Simulation summary

Q: What does r2SCAN give for an ordered alloy with Si substituting for 1 of 8 N atoms in TiN (space group Fm-3m) (neutral Ti8N7Si cell of symmetry Fm-3m, in tension along [100], other stresses relaxed) (remark: not checked against measurements; earlier instabilities weren't tested; the pure host has one before its peak)?
A: The theoretical tensile strength, taken at the first true-stress peak is 29.1 GPa, the nominal tensile strain at the stress maximum is 15 % and the relative change in theoretical tensile strength σ_th vs. the pure host is -8.4 %.

Task: estimate the RPBE result for ZrSi2 (space group Cmcm) (C49 structure, axes c < a < b, in tension along [100], other stresses relaxed) (remark: the same calculation in r2SCAN missed its lab check; in r2SCAN an instability sets in before the peak).
Answer: theoretical tensile strength, taken at the first true-stress peak 22.0 GPa

Q: What does r2SCAN give for CuAl2 (space group I4/mcm) (C16 structure, in tension along [110], other stresses relaxed) (remark: this method missed its lab check; the structure may change to another form before the highest stress; the functionals may not fail in the same way; in r2SCAN an instability sets in before the peak)?
A: The theoretical tensile strength, taken at the first true-stress peak is 14.8 GPa and the normalised ideal strength σ_id/E is 0.087.

Task: estimate the RPBE result for the Σ3 (55-1)/(117)[1-10] asymmetric tilt grain boundary in fcc Cu (pulled along its normal at 0 K with the lateral lattice held, 53-site bicrystal 2.5 Å across at its narrowest with boundaries 13 Å apart, 450 eV cutoff) (remark: not checked against measurements; usually a few % past an instability).
Answer: highest normal stress reached in ideal tensile deformation 11.8 GPa

Task: estimate the optB88-vdW result for Sb2Te3 (space group R-3m) (tetradymite structure, in tension along [2-1-10], other stresses relaxed) (remark: the same calculation in r2SCAN+rVV10 missed its lab check; in r2SCAN+rVV10 an instability sets in before the peak).
Answer: theoretical tensile strength, taken at the first true-stress peak 6.08 GPa

Task: estimate the r2SCAN result for an ordered alloy with Al on 1 of 8 In sites in InP (space group F-43m) (neutral In7AlP8 cell of symmetry F-43m, in tension along [111], other stresses relaxed) (remark: not checked against measurements; earlier instabilities weren't tested).
Answer: theoretical tensile strength, taken at the first true-stress peak 13.0 GPa, nominal tensile strain at the stress maximum 16.3 % and relative change in theoretical tensile strength σ_th vs. the pure host 3.2 %

Task: estimate the r2SCAN result for an ordered alloy with Mn substituting for 1 of 16 W atoms in W (space group Im-3m) (neutral W15Mn cell of symmetry Pm-3m, in tension along [100], other stresses relaxed) (remark: not checked against measurements; earlier instabilities weren't tested).
Answer: theoretical tensile strength, taken at the first true-stress peak 29.4 GPa, nominal tensile strain at the stress maximum 15 % and relative change in theoretical tensile strength σ_th vs. the pure host -9.0 %

Task: estimate the RPBE result for AlTi2N (space group P63/mmc) (MAX-phase structure, in tension along [0001], other stresses relaxed) (remark: the same calculation in r2SCAN missed its lab check).
Answer: theoretical tensile strength, taken at the first true-stress peak 26.8 GPa

Q: What does optB88-vdW give for ZrS2 (space group P-3m1) (1T polytype, in tension along [0001], other stresses relaxed) (remark: the same calculation in r2SCAN+rVV10 missed its lab check)?
A: The theoretical tensile strength, taken at the first true-stress peak is 1.69 GPa.

Task: estimate the PBEsol result for AlP (space group F-43m) (in tension along [110], other stresses relaxed) (remark: the same calculation in r2SCAN missed its lab check).
Answer: theoretical tensile strength, taken at the first true-stress peak 14.8 GPa

Q: What does PBEsol give for AlFe (space group Pm-3m) (in tension along [100], other stresses relaxed) (remark: the same calculation in r2SCAN missed its lab check; in r2SCAN an instability sets in before the peak)?
A: The theoretical tensile strength, taken at the first true-stress peak is 17.8 GPa.

Task: estimate the RPBE result for NbSi2 (space group P6222) (C40 structure, in tension along [2-1-10], other stresses relaxed) (remark: the same calculation in r2SCAN missed its lab check).
Answer: theoretical tensile strength, taken at the first true-stress peak 26.6 GPa